Crystal & System & Theory & Remark & Result \\
\hline
a-Si$_{3}$N$_{4}$ (NH$_{2}$ areal density = 4.3 nm⁻², NH areal density = 4.3 nm⁻²) & etch step (*N)2(*NH)Si(OH) + H2O(g) → (*N)(*NH)Si(OH)2 + *NH (H2O breaking the Si-N back bond (to *N), with a neighbouring group of the surface as the proton's relay), cleavage of the 1.86 Å bond of the Si initially coordinated by O at 1.64 Å and N at 1.71, 1.79 and 1.86 Å, cell area 1.16 nm² & HSE06-D3(BJ)//r2SCAN+rVV10 & not checked against measurements; its edge-sharing tetrahedra may be unusually reactive; one patch of a glass that a learned potential made; one site of one small amorphous model; the surface is metastable, as it has a lower form & energy change on forming the product from the separated reactants -1.85 eV \\
Ni atom dissolved interstitially in amorphous Al$_{2}$SiO$_{5}$ & q = 0, average of the lowest-energy sites of the cells & PBEsol on r2SCAN geometries & not checked against measurements; a learned potential made the glass & E$_{sol}$ vs. bulk Ni 2.26 eV; solution energy relative to a free Ni atom -3.20 eV \\
ferroelectric orthorhombic hafnium dioxide & Si-Y pair ($\mathrm{Si_{Hf}}$–$\mathrm{Y_{Hf}}$), charge 0, spin 1/2, about C1 symmetry, nucleus: Y with 8 O at 2.21 to 2.81 Å, part of the defect, 4.44 Å from the atom with the most spin & r2SCAN on HSE06 geometries & a lower, rearranged state exists; the electron may be partly the host's own; the isotropic part lacks core polarization & A$_{iso}$(⁸⁹Y) 0.18 MHz; A$_{dip}$(⁸⁹Y) (A∥ = A$_{iso}$ + 2A_dip) 0.03 MHz \\
In-Zn-O in the amorphous phase (In:Zn at. ratio 2:1) & In atom (bonded to 6 O; 2.94 Å from the defect) at interstitial H (charge -1; as a hydroxyl; nearest metals Zn at 2.4 Å, In at 2.6 Å, In at 2.7 Å, Zn at 2.8 Å and In at 2.9 Å) & LAK on r2SCAN geometries & such values missed their lab check, which had only other elements; a learned potential made the glass; it may ionize in a larger cell; metals trap two of the electrons, and in HSE06 such forms are almost never as stable as charge +1; includes a lasting rearrangement of the glass & ¹¹⁵In NQCC (C_Q) -254 MHz \\